## otherwise clean InP(110), reaction C2H5* + H* → C2H6(g) (recombinative desorption) at two bonded surface atoms (In-C2H5 and P-H), 1.47 nm² cell
r2SCAN+rVV10 results
Bader net atomic charge on the reacting P atom, transition state: -0.77 e
Bader net atomic charge on the reacting In atom, transition state: 1.01 e
Bader net atomic charge on the reacting H atom, transition state: 0.04 e
Bader net atomic charge on the reacting C atom, transition state: -0.34 e